{"formula": "zirconium oxide (Zr6O11)", "sg": "Pmm2", "xc": "r2SCAN", "nearest neighbours (Zr–O) [Å]": 2.04}
{"formula": "calcium zirconium oxide (CaZrO3)", "sg": "R3c", "case": "conduction-band electrons", "xc": "r2SCAN+SOC", "Seebeck coefficient at 600 K (doping 1e+18 per cm³) [μV/K]": -755, "Seebeck coefficient at 600 K (doping 1e+19 per cm³) [μV/K]": -557, "Seebeck coefficient at 600 K (doping 1e+20 per cm³) [μV/K]": -361, "Seebeck coefficient at 600 K (doping 1e+21 per cm³) [μV/K]": -184}
{"formula": "holmium gallium sulfide (Ho3GaS6)", "sg": "Cmc21", "xc": "r2SCAN", "mean on site force constant (Ho) [N/m]": 133, "mean on site force constant (Ga) [N/m]": 183, "mean on site force constant (S) [N/m]": 126}
{"formula": "lanthanum tantalum oxide (LaTa3O9)", "sg": "P21/m", "xc": "r2SCAN", "remark": "has imaginary modes; without LO-TO splitting", "highest zone-center phonon frequency [cm⁻¹]": 963}
{"formula": "calcium zirconium fluoride (Ca5Zr3F22)", "sg": "P21212", "xc": "HSE06", "electronic permittivity": 2.37, "refractive index": 1.54, "birefringence": 0.029, "reflectance below the gap": 0.045, "electronic polarisability [Å³ per formula unit]": 27.3}
{"formula": "nickel indium chromium selenide (NiInCr4Se8)", "sg": "F-43m", "xc": "r2SCAN", "rms displacement along one axis at 298 K (Ni) [Å]": 0.102, "rms displacement along one axis at 298 K (In) [Å]": 0.091, "rms displacement along one axis at 298 K (Cr) [Å]": 0.085, "rms displacement along one axis at 298 K (Se) [Å]": 0.086}
{"formula": "Ca2YSbO6", "sg": "Pc", "xc": "r2SCAN", "remark": "signs depend on the cell's orientation", "ions' part of the Pockels coefficient (r23) [pm/V]": -2.90, "ions' part of the Pockels coefficient (r11) [pm/V]": -1.56, "ions' part of the Pockels coefficient (r13) [pm/V]": 1.29, "ions' part of the Pockels coefficient (r21) [pm/V]": 1.21, "ions' part of the Pockels coefficient (r42) [pm/V]": -0.78, "ions' part of the Pockels coefficient (r31) [pm/V]": 0.80}
{"formula": "titanium tantalum nitride (Ti7TaN8)", "sg": "Fm-3m", "xc": "r2SCAN", "resistivity rise at 300 K [% per K]": 0.41, "resistivity at 77 K [μΩ cm]": 2.1, "resistivity of 8nm wire along best of three axes at 300 K [μΩ cm]": 26, "current weighted mean free path at 300 K [nm]": 2.9, "Drude lifetime at 300 K [fs]": 3.7, "electronic thermal conductivity by Wiedemann Franz at 300 K [W/(m K)]": 35}
{"formula": "niobium phosphide (Nb2P5)", "sg": "Pnma", "xc": "r2SCAN", "nearest neighbours (P–P) [Å]": 2.16, "nearest neighbours (Nb–P) [Å]": 2.51}
{"formula": "bismuth zirconium tantalum oxide (BiZrTaO6)", "sg": "P-31c", "xc": "r2SCAN", "mean on site force constant (Bi) [N/m]": 128, "mean on site force constant (Zr) [N/m]": 348, "mean on site force constant (Ta) [N/m]": 462, "mean on site force constant (O) [N/m]": 189}
{"formula": "Cs3Cr2Cl9", "sg": "P63/mmc", "xc": "r2SCAN+U+rVV10", "highest phonon frequency [cm-1]": 372, "highest longitudinal phonon frequency at gamma [cm-1]": 370, "mean phonon frequency [cm-1]": 160, "Debye temperature of the mean phonon frequency [K]": 308, "widest phonon gap [cm-1]": 45, "zero point energy [meV/atom]": 29.8}
{"formula": "LaBiS3", "sg": "P21/m", "case": "electrons", "xc": "r2SCAN+SOC", "remark": "The undoped crystal's own electrons and holes change the coefficient by 10 μV/K or more up to 10¹⁸ per cm³ at 900 K, and the second set's often at heavier doping and lower temperature too. Those values hang on the gap, and on giving electrons and holes the same relaxation time. r2SCAN usually makes a gap too narrow. HSE06 gives these bands a gap of 1.32 eV", "Seebeck coefficient at 600 K (doping 1e+18 per cm³) [μV/K]": -538, "Seebeck coefficient at 600 K (doping 1e+19 per cm³) [μV/K]": -342, "Seebeck coefficient at 600 K (doping 1e+20 per cm³) [μV/K]": -166, "Seebeck coefficient at 600 K (doping 1e+21 per cm³) [μV/K]": -42}
{"formula": "AlNb3(PO4)6", "sg": "R3", "case": "conduction-band electrons", "xc": "r2SCAN+SOC", "remark": "The electrons are so heavy that they may hop rather than move in bands, which the calculation assumes", "highest power factor over relaxation time (300 K) [×10¹⁰ W/(m K² s)]": 4.5, "highest power factor over relaxation time (600 K) [×10¹⁰ W/(m K² s)]": 4.7, "highest power factor over relaxation time (900 K) [×10¹⁰ W/(m K² s)]": 4.7}
{"formula": "calcium tin oxide (Ca6SnO8)", "sg": "Fm-3m", "case": "conduction-band electrons", "xc": "r2SCAN+SOC", "Seebeck coefficient at 300 K (doping 1e+18 per cm³) [μV/K]": -382, "Seebeck coefficient at 300 K (doping 1e+19 per cm³) [μV/K]": -193, "Seebeck coefficient at 300 K (doping 1e+20 per cm³) [μV/K]": -59}
{"formula": "SrAsO3", "sg": "P1", "xc": "r2SCAN", "strongest infrared line [cm-1]": 694, "strongest infrared line's intensity [km/mol]": 457, "total infrared intensity [km/mol]": 2525, "highest polar longitudinal frequency [cm-1]": 899}
{"formula": "orthorhombic Bi2Se3", "sg": "Pnma", "xc": "r2SCAN+SOC", "remark": "The undoped crystal's own electrons and holes change the coefficient by 10 μV/K or more up to 10¹⁸ per cm³ at 600 K and up to 10¹⁹ at 900 K, and the second set's often at heavier doping and lower temperature too. Those values, of which some even have their sign reversed, hang on the gap, and on giving electrons and holes the same relaxation time. r2SCAN usually makes a gap too narrow. HSE06 gives these bands a gap of 0.99 eV", "undoped conductivity over relaxation time (a, 600 K) [×10¹⁸ per Ω m s]": 0.0028, "undoped conductivity over relaxation time (a, 900 K) [×10¹⁸ per Ω m s]": 0.054, "undoped conductivity over relaxation time (b, 600 K) [×10¹⁸ per Ω m s]": 0.0059, "undoped conductivity over relaxation time (b, 900 K) [×10¹⁸ per Ω m s]": 0.13, "undoped conductivity over relaxation time (c, 600 K) [×10¹⁸ per Ω m s]": 0.0060, "undoped conductivity over relaxation time (c, 900 K) [×10¹⁸ per Ω m s]": 0.11}
{"formula": "Sr4Zr3O10", "sg": "I4/mmm", "case": "electrons", "xc": "r2SCAN+SOC", "highest power factor over relaxation time (with a coefficient of at least 100 microvolt per K, 900 K) [×10¹⁰ W/(m K² s)]": 27}
{"formula": "stannite Cu2HgSnSe4", "sg": "I-42m", "case": "conduction-band electrons", "xc": "r2SCAN+SOC", "remark": "The undoped crystal's own electrons and holes change the coefficient by 10 μV/K or more up to 10¹⁸ per cm³ at 300 K, up to 10¹⁹ at 600 K and up to 10²⁰ at 900 K, and the second set's often at heavier doping and lower temperature too. Those values hang on the gap, and on giving electrons and holes the same relaxation time. r2SCAN can close a real gap", "Seebeck coefficient at 300 K (doping 1e+18 per cm³) [μV/K]": -71, "Seebeck coefficient at 300 K (doping 1e+19 per cm³) [μV/K]": -93, "Seebeck coefficient at 300 K (doping 1e+20 per cm³) [μV/K]": -56}
{"formula": "sodium indium telluride (NaInTe2)", "sg": "I4/mcm", "xc": "r2SCAN+rVV10", "remark": "without LO-TO splitting", "highest zone-center phonon frequency [cm⁻¹]": 194}
{"formula": "barium silver zirconium sulfide (BaAg2ZrS4)", "sg": "I222", "xc": "r2SCAN+SOC", "undoped conductivity over relaxation time (600 K) [×10¹⁸ per Ω m s]": 0.00012, "undoped conductivity over relaxation time (900 K) [×10¹⁸ per Ω m s]": 0.0077}
{"formula": "ruthenium titanium silicide (Ru2TiSi)", "sg": "Fm-3m", "case": "conduction-band electrons", "xc": "r2SCAN+SOC", "remark": "The undoped crystal's own electrons and holes change the coefficient by 10 μV/K or more up to 10¹⁹ per cm³ at 300 K, up to 10²⁰ at 600 K and up to 10²⁰ at 900 K, and the second set's often at heavier doping and lower temperature too. Those values, of which some even have their sign reversed, hang on the gap, and on giving electrons and holes the same relaxation time. HSE06 gives these bands a gap of 0.71 eV", "Seebeck coefficient at 600 K (doping 1e+18 per cm³) [μV/K]": 33, "Seebeck coefficient at 600 K (doping 1e+19 per cm³) [μV/K]": -26, "Seebeck coefficient at 600 K (doping 1e+20 per cm³) [μV/K]": -170, "Seebeck coefficient at 600 K (doping 1e+21 per cm³) [μV/K]": -63}
{"formula": "Sr2Ti7O16", "sg": "R-3", "case": "at 300 K", "xc": "r2SCAN", "lattice thermal conductivity within one 100 nm grain (a) [W/(m K)]": 2.1, "lattice thermal conductivity within one 100 nm grain (b) [W/(m K)]": 2.1, "lattice thermal conductivity within one 100 nm grain (c) [W/(m K)]": 2.6}
{"formula": "ZnInGaTe2Se2", "sg": "C2", "xc": "r2SCAN+SOC", "undoped Seebeck coefficient (best conducting, 600 K) [μV/K]": -86, "undoped Seebeck coefficient (best conducting, 900 K) [μV/K]": -133, "undoped Seebeck coefficient (second, 600 K) [μV/K]": -625, "undoped Seebeck coefficient (second, 900 K) [μV/K]": -444, "undoped Seebeck coefficient (third, 600 K) [μV/K]": -855, "undoped Seebeck coefficient (third, 900 K) [μV/K]": -621}
{"formula": "zirconium telluride (ZrTe5)", "sg": "Cmcm", "case": "300 K", "xc": "r2SCAN+rVV10", "lattice thermal conductivity within one 100 nm grain (a) [W/(m K)]": 3.0, "lattice thermal conductivity within one 100 nm grain (b) [W/(m K)]": 0.38, "lattice thermal conductivity within one 100 nm grain (c) [W/(m K)]": 1.5}
{"formula": "Zn2TeSe", "sg": "R3m", "xc": "r2SCAN+rVV10 and r2SCAN", "remark": "signs depend on the cell's orientation", "piezoelectric stress coefficient (e15) [C/m²]": 0.02, "piezoelectric stress coefficient (e22) [C/m²]": 0.05, "piezoelectric stress coefficient (e31) [C/m²]": 0.05, "piezoelectric stress coefficient (e33) [C/m²]": 0.01}
{"formula": "bismuth scandium ruthenium oxide (BiSc2RuO8)", "sg": "Cmmm", "xc": "r2SCAN", "remark": "without LO-TO splitting", "highest zone-center phonon frequency [cm⁻¹]": 751}
{"formula": "Ni2Te3O8", "sg": "C2/c", "case": "600 K", "xc": "r2SCAN+U", "lattice thermal conductivity within one 100 nm grain (a) [W/(m K)]": 1.8, "lattice thermal conductivity within one 100 nm grain (b) [W/(m K)]": 1.5, "lattice thermal conductivity within one 100 nm grain (c) [W/(m K)]": 2.0}
{"formula": "AgPS", "sg": "Pnma", "case": "p-type conduction", "xc": "HSE06+SOC", "Seebeck coefficient at 600 K (doping 1e+18 per cm³) [μV/K]": 518, "Seebeck coefficient at 600 K (doping 1e+19 per cm³) [μV/K]": 322, "Seebeck coefficient at 600 K (doping 1e+20 per cm³) [μV/K]": 147, "Seebeck coefficient at 600 K (doping 1e+21 per cm³) [μV/K]": 51}
{"formula": "YTaO4", "sg": "P21/c", "case": "holes", "xc": "r2SCAN+SOC", "highest power factor over relaxation time (300 K) [×10¹⁰ W/(m K² s)]": 9.3, "highest power factor over relaxation time (600 K) [×10¹⁰ W/(m K² s)]": 21, "highest power factor over relaxation time (900 K) [×10¹⁰ W/(m K² s)]": 31}
{"formula": "dysprosium gold germanide (DyAuGe)", "sg": "P63mc", "xc": "r2SCAN+SOC", "remark": "The undoped crystal's own electrons and holes change the coefficient by 10 μV/K or more up to 10²⁰ per cm³ at 300 K, up to 10²⁰ at 600 K and up to 10²⁰ at 900 K, and the second set's often at heavier doping and lower temperature too. Those values, of which some even have their sign reversed, hang on the overlap, and on giving electrons and holes the same relaxation time. r2SCAN can close a real gap. In the DFT code and without spin-orbit coupling, HSE06 gives these bands no gap", "undoped Seebeck coefficient (a, 300 K) [μV/K]": -31, "undoped Seebeck coefficient (a, 600 K) [μV/K]": -22, "undoped Seebeck coefficient (a, 900 K) [μV/K]": -11, "undoped Seebeck coefficient (c, 300 K) [μV/K]": -45, "undoped Seebeck coefficient (c, 600 K) [μV/K]": -51, "undoped Seebeck coefficient (c, 900 K) [μV/K]": -41}
{"formula": "Ca2AsPO7", "sg": "Cm", "case": "electrons", "xc": "HSE06+SOC", "Seebeck coefficient at 900 K (doping 1e+18 per cm³) [μV/K]": -560, "Seebeck coefficient at 900 K (doping 1e+19 per cm³) [μV/K]": -364, "Seebeck coefficient at 900 K (doping 1e+20 per cm³) [μV/K]": -178}
{"formula": "monoclinic double perovskite Sr2YNbO6", "case": "conduction-band electrons", "xc": "HSE06+SOC", "Seebeck coefficient at 600 K (doping 1e+18 per cm³) [μV/K]": -684, "Seebeck coefficient at 600 K (doping 1e+19 per cm³) [μV/K]": -487, "Seebeck coefficient at 600 K (doping 1e+20 per cm³) [μV/K]": -304, "Seebeck coefficient at 600 K (doping 1e+21 per cm³) [μV/K]": -150}